Calculated properties

Calculations on the $\mathrm{H_{i}}$–$\mathrm{V_{Zn}}$ pair in InGaZnO$_4$ [P2/m] (Ga and Zn ordered in rows, charge 0, spin 1/2, about C1 symmetry, nucleus: In with 6 O at 2.14 to 2.24 Å, 3.08 Å from the atom with the most spin) with r²SCAN on HSE06 geometries (remark: this charge is never the stable one) yield a quadrupolar coupling constant C$_Q$ of ¹¹⁵In of 176 MHz and an integrated spin magnetization in the atom's Voronoi volume of -0.003 electrons.

With HSE, we obtain for the point defect $\mathrm{N_{i}}$ in bixbyite In$_2$O$_3$ (charge 0, spin 1/2, about C1 symmetry, nucleus: In with 6 O at 2.07 to 2.30 Å, 2.99 Å from the atom with the most spin) a quadrupolar coupling constant C$_Q$ of ¹¹⁵In of 186 MHz, a quadrupole asymmetry parameter of 0.89, an integrated spin magnetization in the atom's Voronoi volume of -0.001 electrons, a s-projected spin magnetization within the atom's PAW sphere of -0.002 electrons, a l = 1 component of the spin population in the atom's PAW sphere of -0.002 electrons and a N$_d$↑ − N$_d$↓ in the atom's PAW sphere of 0.001 electrons.